DFT results

When a C atom (in C2F3O2; bonded to 3 F and C) of reacted CF3COOH (split into C2F3O2 (on Al) and H (on O)) on clean α-Al2O3(0001) (coverage 0.73 per nm²) is calculated with r2SCAN ΔSCF on r2SCAN+rVV10 geometries (remark: not checked against measurements; other products may be lower), the C 1s chemical shift in the initial-state approximation, referenced to carbon bonded to 3 F and one C in the free CF3COOH molecule is 0.19 eV.
We ran ωB97M-V/SMD//B3LYP-D4 on the second intermediate in the aqueous cleavage of the Si-N bond of Si(NH2)3-NH2 (a cluster model of silicon nitride) by two HF (3 further explicit waters, etchant at 1 mol/L, its parts already together, associative path; at this point: adduct) and found that its Wiberg index of the scissile Si–N bond to the leaving group is 0.44, its intrinsic atomic orbital (IAO) charge on the Si center is 1.79 e, its IAO-derived partial atomic charge on the N being displaced is -0.79 e and its bond order (Wiberg) of the new Si–F linkage is 0.50.
We ran RPBE on rescaled PBEsol geometries on the (5 3 -1)-oriented surface of Cu (Fm-3m, cubic) (unreconstructed, vicinal to (110)) (remark: not checked against measurements) and found that its surface energy is 1.34 J m⁻².
When the Zn–La pair (neutral atoms, isolated) (lowest electronic state found, spin-unrestricted) is calculated with scalar-relativistic LDA (remark: unlike r2SCAN's), the 2M_S at R = 1.8 Å is 3.
When an adatom of oxygen on the Al3Ti(110) surface terminated by aluminum atoms (the most weakly bound atom of an adsorbed layer of 10.0 O atoms/nm² (7 per cell), with the others left on the surface, most stable site) is calculated with rev-vdW-DF2 (remark: the layer reconstructs the surface, and other reconstructions may be lower; metastable, as a structure with one of the layer's atoms under the surface lies lower), the lowest of the three O normal-mode frequencies in a rigid host is 325 cm^-1, the second lowest of the three O normal-mode frequencies in a rigid host is 418 cm^-1 and the wavenumber ν̃ of the highest of three localised oxygen vibrations in a static lattice is 617 cm^-1.
When the reaction H(surface) + 1/2 Cl2(g) → Cl(surface) + 1/2 H2(g) on H-passivated Si(110) (one H per top Si atom) in which 9.6 H/nm² have been swapped for Cl (1.25 nm² cell) is calculated with r2SCAN+rVV10 (remark: this method missed its lab check on metals), the average reaction energy from zero to this coverage is -1.59 eV.
We ran HSE06 at r2SCAN's lattice on Hf on Ga's site next to N on O's site in beta-Ga2O3 (C2/m) (charge 0, at a 4-fold site of O and a 6-fold site of Ga, C1 symmetry, local vibrational mode: the only one, mainly a stretch of Ga-N) (remark: its lab check passed, but had no case like this; may lie within the host's longitudinal optical band) and found that its harmonic vibrational frequency is 838 cm^-1.
We ran harmonic transition-state theory on optB88-vdW//rev-vdW-DF2 on CH3OH(ads) → CH3O(ads) + H(ads) on Mo(110) at a PhEt precoverage of 1.7 nm⁻² (1.75 nm² cell, PhEt: ethylbenzene) (remark: the same calculation in rev-vdW-DF2 missed its lab check on clean surfaces' barriers; the search may have missed a lower arrangement of the layer; any barrier to entering the layer is left out) and found that its log10 of the reactive sticking probability at 300 °C, assuming no blocking by the layer is 0.0.
We ran r2SCAN+rVV10 on r2SCAN geometries on an excess Sn atom dissolved in fluorosilicate glass (SiOF) at 7% F (charge +2, Fermi level at mid-gap, mean over cells' lowest sites) (remark: not checked against measurements; the glass is a bond-switching model) and found that its insertion energy relative to bulk Sn is 2.87 eV and its solution energy relative to an isolated Sn atom is -0.52 eV.
We ran PBEsol on rescaled r2SCAN geometries on a free-standing 2.35 nm thick (10-10) film of Ru (P63/mmc) (20 atomic layers, both faces Ru-terminated and cut 0.78 Å above the next layer) (remark: not checked against measurements) and found that its energy ΔE above the bulk crystalline phase (T = 0 K) is 0.243 eV per atom and its (E − E_bulk)/A at 0 K (A the nominal surface area) is 3.42 J m⁻².
When one Cl atom replacing one O atom in a-InGaZnO4 cooled at a rate of 270 K ps⁻¹ (mean over sites, Fermi level at the conduction band minimum, against ½Cl2 and ½O2) is calculated with HISS (remark: a learned potential made the glass; not checked against measurements), the defect formation energy E^f[X^q] for q = +1 is 2.59 eV.
When a Si atom (bonded to 1 O at 1.61 Å and 2 Si at 2.29 to 2.31 Å; 0.0 Å from the defect's centre; 0.9 Å into the Si from the Si/SiO2 interface at the channel's upper face) at a Si dangling bond (backed by two Si and one O) (charge +1; 0.9 Å into the Si from the Si/SiO2 interface at the channel's upper face) in a stack of film of HfO2 on nitrided-SiO2/Si(001) is calculated with DFT-HSE06 (remark: one small model of the interface), the ground-state intrinsic atomic orbital charge q_IAO of Si is 0.85 e.
When Zr incorporated on the Mg sublattice (ZrMg) in magnesium oxide (MgO) (Fm-3m, cubic) (charge +2, atom: Mg with 6 O at 2.04 to 2.17 Å, 3.1 Å from the defect) is calculated with DFT-r2SCAN, the QTAIM atomic charge of Mg in the ground state is 1.67 e and the change in Mg Bader charge relative to the perfect crystal is 0.00 e.
When interstitial H in a stack of amorphous ZrO2 between TiN(001) electrodes (8.4 Å from the electrode's outer plane at interface 1, in the amorphous ZrO2, 8.6×10¹³ per cm²) is calculated with LAK (remark: one site in one model), the Bader electron transfer from the defect to the electrode is -0.14 and the Bader charge on H is -0.59 e.
We ran rev-vdW-DF2 on the transition state for diffusion of N into the Si-terminated C54-TiSi2(111) surface (axes a < b < c, the most weakly bound atom of an adsorbed layer of 4.4 N atoms/nm² (3 per cell), with the others left on the surface, between its most stable site up to 2.15 Å deep and that 2.15 to 4.3 Å deep) (remark: the clean surface is partly reconstructed) and found that its height of the nitrogen atom over the uppermost atoms of the pristine surface is -2.07 Å, its shortest N–Si distance is 1.72 Å, its shortest N–Ti distance is 1.90 Å, its nearest-neighbor N–N distance between this atom and the rest of the layer is 3.62 Å and its Bader charge of the nitrogen atom is -1.76 e.
When the reaction SiBrCl* → SiBr* + Cl* on Si-terminated tetragonal WSi2(112) is calculated with harmonic transition-state theory on rev-vdW-DF2 (remark: this method missed its lab check on barriers), the log10 of the forward rate coefficient in s⁻¹ at 200 °C is 9.5, the log10 of the forward rate coefficient in s⁻¹ at 300 °C is 10.0, the log10 of the forward rate coefficient in s⁻¹ at 400 °C is 10.4 and the base-10 logarithm of the per-site reverse rate constant in s⁻¹ at 300 °C and unit coverages is 7.5.
When the He–Rh pair (neutral atoms, isolated) (lowest electronic state found, spin-unrestricted) is calculated with scalar-relativistic r2SCAN, the 2M_S at R = 0.07 Å is 1, the 2M_S at R = 0.1 Å is 1, the 2M_S at R = 0.125 Å is 1, the 2M_S at R = 0.15 Å is 1, the 2M_S at R = 0.2 Å is 1 and the 2M_S at R = 0.25 Å is 1.
We ran RPBE//rev-vdW-DF2 on SiH3Br* dissociation to SiH2Br* + H* at the (110) surface of tungsten (remark: not checked against measurements) and found that its reaction energy relative to isolated adsorbed species, without coadsorbate interactions is -0.42 eV.
We ran B2GP-PLYP-D3(BJ)//ωB97X-D3(BJ) on the gas-phase dissociation n-C5H12 → CH3CHCH2CH2CH3 + H (parent molecule: pentane) (remark: not checked against measurements) and found that its energy required to break the bond at T = 0 K is 4.08 eV.
When the aqueous cleavage of the Hf-O bond of Hf(OH)3-OHf(OH)3 (a cluster model of HfO2) by water (helped by NH3) (3 further explicit waters, etchant at 1 mol/L, hydrolysis) is calculated with ωB97M-V/C-PCM//B3LYP-D4 (remark: this method missed its lab check; includes the metal's uptake of water; the metal may hold too few waters; forms with a further bridge, which can be much lower, were left out), the relative Gibbs energy of the pre-reactive complex (25 °C, separated reactants as zero) is -178.7 kJ mol⁻¹, the ΔG_TS relative to the free reactants for Hf–O bond scission at 25 °C is -115.9 kJ mol⁻¹ and the G_rel of the product complex (25 °C, reference: infinitely separated reactants) is -109.3 kJ mol⁻¹.
When an O atom (bonded to 3 In and 1 Zn; 3.12 Å from the defect) at an O vacancy (charge +2; the missing O was bonded to 3 In and 1 Zn; nearest metals In at 2.4 Å, In at 2.4 Å, In at 2.4 Å, Zn at 2.9 Å and In at 3.2 Å) in amorphous In-Ga-Zn oxide (In:Ga:Zn = 3:1:2) is calculated with LAK on r2SCAN geometries (remark: such values missed their lab check; a learned potential made the glass), the C_Q(¹⁷O) is 1.64 MHz.
When a peroxo defect of charge +2 arising from hole self-trapping in noncrystalline In-Zn oxide (In:Zn molar ratio 2:1) (on atoms within a few Å of an O site at the top of the valence band, originally bonded to Zn at 1.90 Å, Zn at 2.06 Å, In at 2.19 Å, In at 2.34 Å, Fermi level at the conduction band minimum, against the perfect film) is calculated with DD-PBE0 (remark: a learned potential made the glass; not checked against measurements, and a related check on crystals missed; one site in one model), the defect formation energy E^f[X^q] for q = +2 is 2.61 eV.
When a C atom (in C4H9AlO; bonded to 2 H and Al) of the adsorbed product of the step O-AlMe(OiPr)* + H → O-Al(OiPr)(CH2)* + H2 (earlier: AlMe2(OiPr) monomer binds at O-H and loses Me as CH4) on α-cristobalite SiO2(101) with 4.9 Q³ silanols/nm² (coverage 0.61 per nm²) is calculated with PBEsol ΔSCF on r2SCAN+rVV10 geometries (remark: not checked against measurements; the product may have lower forms; about the mean of a spin-split line), the C 1s photoelectron binding-energy shift ΔE_b, taking C bonded to 3 H and Al in gaseous Me2Al(O-i-Pr) as zero is 0.44 eV.
We ran rev-vdW-DF2 on the reaction Ir(acac)(CO)2* → Ir(CH3C(O)CC(CH3)O)(CO)2* + H* on Ir(111) precovered with 5.6 CO per nm² (1.61 nm² cell, acac: acetylacetonate) (remark: this method missed its lab check on clean surfaces' barriers; the clean surface's cell may differ in width) and found that its ΔΔE_TS (covered − clean, each vs. gas phase) is 1.00 eV.